Calculated properties

[r2SCAN] Mg2Co3CrS8 (magnesium cobalt chromium sulfide) (R-3m): conduction-band effective mass = 0.83 mₑ
[HSE06] ordered CuTe0.5S1.5 (Cc): theoretical VBM–CBM gap = 1.6 eV
[r2SCAN] Li5GaGe2O8 (P21): distance between the nearest germanium and oxygen atoms = 1.72 Å, distance between the nearest gallium and oxygen atoms = 1.85 Å, distance between the nearest lithium and oxygen atoms = 1.87 Å
[r2SCAN] VIrSi (vanadium iridium silicide) (P-6m2): ΔHf = -0.7 eV per atom
[r2SCAN] SrSi7N10 (Pc): conduction-band effective mass = 0.49 mₑ
[r2SCAN] TaNbMoFe intermetallic (F-43m): DOS at the Fermi level = 0.48 per eV per atom
[r2SCAN+rVV10] tungsten sulfoselenide (P-6m2): band gap pressure coefficient = -24.9 meV/GPa, theoretical bandgap volume deformation potential αV = 1.02 eV, theoretical direct-gap volume deformation potential aV = -1.51 eV, B = 40.8 GPa
[r2SCAN+rVV10] SrLaAuTe3 (strontium lanthanum gold telluride) (Cmcm): distance between the nearest gold and tellurium atoms = 2.77 Å, distance between the nearest lanthanum and tellurium atoms = 3.21 Å, distance between the nearest strontium and tellurium atoms = 3.37 Å
[r2SCAN] Bi4MgO8 (P-1): 24 component of the elastic stiffness tensor in Voigt notation = -19.3 GPa, 25 component of the elastic stiffness tensor in Voigt notation = 6.9 GPa, 26 component of the elastic stiffness tensor in Voigt notation = -28.1 GPa, 34 component of the elastic stiffness tensor in Voigt notation = -10.1 GPa, 35 component of the elastic stiffness tensor in Voigt notation = 29.2 GPa, 36 component of the elastic stiffness tensor in Voigt notation = -20.5 GPa
[r2SCAN] CaIrBO5 (P-1): size of the spin moment per iridium atom with spin-orbit interaction included = 0.44 μ_B
[r2SCAN] Mg2ZnSnF8 (magnesium zinc tin fluoride) (Cmmm): ΔHf = -3.1 eV per atom
[r2SCAN+rVV10] C5H5ON3 (P-1): 11 component of the elastic stiffness tensor in Voigt notation = 34.9 GPa, 12 component of the elastic stiffness tensor in Voigt notation = 7.2 GPa, 13 component of the elastic stiffness tensor in Voigt notation = 22.4 GPa, 22 component of the elastic stiffness tensor in Voigt notation = 42.1 GPa, 23 component of the elastic stiffness tensor in Voigt notation = 6.9 GPa, 33 component of the elastic stiffness tensor in Voigt notation = 22.8 GPa